First-principles data

formula  system  theory  remark  result
N out-diffusion at the stepped Mo(321) surface  1.8 N atoms/nm², from the lowest-energy site at a depth of 2.15–4.3 Å to the lowest-energy site within 2.15 Å below the surface  r²SCAN+rVV10 + harmonic transition-state theory on rescaled rev-vdW-DF2 geometries and vibrations  -  log10 of the rate constant in s⁻¹ (200 °C) 2.5; log10 of the rate constant in s⁻¹ (300 °C) 4.3; log10 of the rate constant in s⁻¹ (400 °C) 5.6
outward diffusion of N at the Al-terminated θ-CuAl2(001) surface  the most weakly bound atom of an adsorbed layer of 9.6 N atoms/nm² (7 per cell), with the others left on the surface, from its most stable site 2.15 to 4.3 Å deep to that up to 2.15 Å deep  BEEF-vdW + harmonic transition-state theory on rescaled rev-vdW-DF2 geometries and vibrations  not checked against measurements; the layer reconstructs the surface, and other reconstructions may be lower; a whole plane shifted sideways, so it may depend on the slab's size; metastable, as a structure with another adatom moved lies lower; a lower minimum on the inner side makes the barrier from there higher; the saddle leads to a state with another adatom moved  log10 of the rate constant in s⁻¹ (200 °C) 2.0; log10 of the rate constant in s⁻¹ (300 °C) 4.0; log10 of the rate constant in s⁻¹ (400 °C) 5.3
methylated silica glass (SiCOH) with three Si atoms for every two methyl groups (simulation cell Si27C18O45H54)  reaction Si-O + NH3 → Si-NH2 + H-O of one molecule with one Si-O bond, one bond selected for low E_TS, r = 1.64 Å, θ(Si–O–Si) = 130°, nearest neighbors of attacked Si: 3 O and 1 C, of leaving O: 2 Si  transition-state theory on r²SCAN+rVV10  not checked against measurements; the glass is a bond-switching model; may be several orders of magnitude too high; no tunnelling or back reaction  log10 of the rate constant in s⁻¹ (once the molecule is beside the bond, 25 °C) -9.0; log10 of the rate per bond in s⁻¹ (in equilibrium with the gas at 1 bar, 25 °C) -12.8
inward diffusion of H at the stepped Ir(211) surface  the most weakly bound atom of an adsorbed layer of 9.6 H atoms/nm² (7 per cell), with the others left on the surface, from its most stable site on the surface to that up to 2.15 Å deep, no tunneling  RPBE + harmonic transition-state theory on rescaled rev-vdW-DF2 geometries and vibrations  not checked against measurements  log10 of the rate constant in s⁻¹ (200 °C) -1.3; log10 of the rate constant in s⁻¹ (300 °C) 1.2; log10 of the rate constant in s⁻¹ (400 °C) 3.0
outward oxygen transport at the (100)-oriented rhodium surface  subsurface (up to 2.15 Å deep) → surface, most stable site of each, for the weakest-bound O at 10.4 atoms/nm² (6/cell), others still adsorbed  RPBE + harmonic transition-state theory on rescaled rev-vdW-DF2 geometries and vibrations  not checked against measurements; the layer reconstructs the surface, and other reconstructions may be lower  log10 of the rate constant in s⁻¹ (200 °C) 10.9; log10 of the rate constant in s⁻¹ (300 °C) 11.3; log10 of the rate constant in s⁻¹ (400 °C) 11.5